Simulation summary

monoclinic Ti₂SnS₄ [C2/m, monoclinic]
functional: DFT-r2SCAN
normalized first moment of the occupied S 3p projected density of states about EF: -4.02 eV

trigonal In₄Sb₂S₉ [P-3c1, trigonal]
functional: DFT-r2SCAN
In 5s PDOS per atom integrated over occupied states: 0.9
occupied In 5s band centre relative to the VBM: -6.60 eV
In 5p PDOS per atom integrated over occupied states: 1.5
Sb 5s PDOS per atom integrated over occupied states: 1.9
occupied Sb 5s band centre relative to the VBM: -7.98 eV
Sb 5p PDOS per atom integrated over occupied states: 2.2

tetragonal SrLa₂Si₂ [P4/mbm, tetragonal]
functional: DFT-r2SCAN
bare Drude plasma energy: 1.90 eV
lowest plasmon excitation energy: 12.48 eV
αs (opaque sample): 52 %
daylight transmission at 10 nm thickness: 29 %
energy width ΔE of the hyperbolic window: 0.00 eV
mean imaginary part of the interband dielectric function from 800 to 2500 nm: 18

orthorhombic AgAu₃Sn [Cmcm, orthorhombic]
functional: DFT-r2SCAN
ε′(633 nm): -17
imaginary part of the dielectric function at 633 nm: 20

monoclinic Sr₂AgIn [P2₁/m, monoclinic]
functional: DFT-r2SCAN
N_4d(EF) of Sr in states/(eV·Sr atom): 0.51
N_4d(EF) of Ag in states/(eV·Ag atom): 0.049
N_5s(EF) of In in states/(eV·In atom): 0.022
N_5p(EF) of In in states/(eV·In atom): 1.18

trigonal RbGaAl₂I₈ [P-3, trigonal]
functional: r2SCAN+rVV10
calculated smallest valence-to-conduction band separation at the same k-point: 3.17 eV
calculated electronic band gap Eg with SOC included: 3.02 eV

rhombohedral LaCr₆S₈ [R-3, rhombohedral]
functional: DFT-r2SCAN
La 5d PDOS per atom integrated over occupied states: 1.6
La 4f PDOS per atom integrated over occupied states: 0.2
normalized first moment of the occupied La 4f projected density of states about EF: -2.66 eV
Cr 3d PDOS per atom integrated over occupied states: 4.9
normalized first moment of the occupied Cr 3d projected density of states about EF: -2.58 eV
S 3p PDOS per atom integrated over occupied states: 4.7

orthorhombic ordered K₀.₅Li₀.₅AgCl₂ [I222, orthorhombic]
functional: r2SCAN+rVV10
distance to the convex hull: 24 meV per atom
cohesive energy: 3.18 eV atom⁻¹
mass density: 3.63 g/cc

orthorhombic BaSrMnSe₃ [Pnma, orthorhombic]
functional: r2SCAN+rVV10
distance to the convex hull: 12 meV per atom
cohesive energy: 4.53 eV atom⁻¹
mass density: 5.02 g/cc

monoclinic Pd₈ZnSi₂ [C2/m, monoclinic]
functional: DFT-r2SCAN
cell volume per atom: 15 Å^3/atom

orthorhombic LaAu₂Sb [Pmmn, orthorhombic]
functional: DFT-r2SCAN
density of states at the Fermi level: 0.36 per eV per atom

Ba2Mg2Zn [C2/c]
functional: DFT-r2SCAN
Ba 5p PDOS per atom integrated over occupied states: 6.0
normalized first moment of the occupied Ba 5p projected density of states about EF: -14.26 eV
Zn 3d PDOS per atom integrated over occupied states: 10
normalized first moment of the occupied Zn 3d projected density of states about EF: -7.06 eV

rhombohedral KLi₂LaI₆ [R3, rhombohedral]
functional: r2SCAN+rVV10
magnitude of the La quadrupole coupling constant: 11.1 MHz
maximum lanthanum nuclear quadrupole resonance (NQR) frequency: 2.39 MHz

tetragonal Cu₂GaSnTe₄ [I-42m, tetragonal]
functional: r2SCAN+rVV10
formation energy: -0.2 eV atom⁻¹

monoclinic Hf₂Cu₂Ga₃ [C2/m, monoclinic]
functional: DFT-r2SCAN
bare Drude plasma energy: 4.20 eV
smallest principal Drude plasma energy ħω_p: 3.51 eV
lowest plasmon excitation energy: 14.99 eV
αs (opaque sample): 45 %
daylight transmission at 10 nm thickness: 22 %
energy width ΔE of the hyperbolic window: 0.00 eV

monoclinic Cs₂Y₂ZrS₆ [C2/m, monoclinic]
functional: r2SCAN+rVV10
electron effective mass for density of states calculations: 0.93 m₀
effective density of states in the conduction band at room temperature: 2.3e+19 cm^-3
energy separation to the next conduction band: 0.37 eV
effective mass of a hole (m*h): 0.90 m₀
density-of-states mass md* for holes: 2.2 m₀
300 K effective density of valence-band states NV: 8.2e+19 cm^-3